Task: estimate the r²SCAN molecular dynamics result for the recoil ejection of HfCl from the surface of initially bare amorphous HfO2, then modified (O replaced by 2 Cl: 0.8 per nm²) (kick along the outward normal to the group HfCl as a whole with ligands that it shared with its neighbours, which has 5 Hf-O and 1 Cl-Hf bonds to the surface and whose Hf lies 1.50 Å below the highest atom, 1.19 nm² cell at 0 K) (remark: not checked against measurements; it probably comes clear as an ion, and the cost of making it neutral is counted; it passes close to another atom; a learned potential made the glass; the threshold for a recoil of one of its atoms alone could be quite different).
Answer: threshold kick energy for the Hf to escape as HfClO₂ 20.3 eV